{"formula": "WMnMg2N4", "sg": "Pmn21", "xc": "r²SCAN", "largest atomic moment [μB]": 3.88, "magnetisation [T]": 0.00, "lead of parallel spins over the best other order [meV per magnetic atom]": -56}
{"formula": "Co2FeMo6B6", "sg": "Immm", "xc": "r²SCAN", "largest atomic moment [μB]": 1.85, "magnetisation [T]": 0.00, "size of the spin polarisation at Fermi level [%]": 0.00, "lead of parallel spins over the best other order [meV per magnetic atom]": -47}